r2SCAN gives CuMg2GaS4 (copper magnesium gallium sulfide) (Pmn21) a magnetic moment of 0.0 μ_B/atom. r2SCAN predicts that AlV3O9 (C2/c) has a volume of 15 Å3/atom.